Computed values

- clean (0001) face of β-Si3N4, reaction Hf(NEtMe)4 → Hf(NEtMe)3* + NEtMe* (dissociative adsorption), 1.50 nm² cell: transition-state theory on HSE06-D3(BJ)//r2SCAN+rVV10 (remark: r2SCAN+rVV10 missed its lab check on barriers) common logarithm of the rate constant in s⁻¹ for the adsorbed reactant to cross the barrier at 100 °C -1.7, common logarithm of the rate constant in s⁻¹ for the adsorbed reactant to cross the barrier at 200 °C 1.4, common logarithm of the rate constant in s⁻¹ for the adsorbed reactant to cross the barrier at 300 °C 3.4, common logarithm of the rate constant in s⁻¹ for the adsorbed reactant to cross the barrier at 400 °C 4.8
- monoclinic Ga2O3, N at an interstitial site (N_i), net spin 1 μB at charge 0 and 0 μB at charge -1, in a metastable form at charge -1: DD-r2SCAN (remark: such values missed their lab check) Franck–Condon shift dFC in charge state 0, from the geometry of charge state -1 1.42 eV, S (q = 0, from the q = -1 geometry) 42, effective mode energy in charge state 0, one-dimensional 0/-1 configuration coordinate 29 meV, Franck–Condon shift dFC in charge state -1, from the geometry of charge state 0 1.47 eV, S (q = -1, from the q = 0 geometry) 38, effective mode energy in charge state -1, one-dimensional 0/-1 configuration coordinate 34 meV